| compound | functional | shortest bond from adsorbate Rh to surface Al [Å] | shortest bond from adsorbate Rh to surface Rh [Å] | Rh-C bond length within the adsorbate [Å] | C-C bond length within the adsorbate [Å] | longest Rh-P bond length within the adsorbate [Å] | longest F-P bond length within the adsorbate [Å] |
|---|---|---|---|---|---|---|---|
| Rh(C$_{2}$H$_{5}$)(PF$_{3}$)$_{2}$ adsorbed on the Al/Rh-terminated RhAl(110) surface | rev-vdW-DF2 | 2.51 | 2.83 | 2.22 | 1.51 | 2.20 | 1.59 |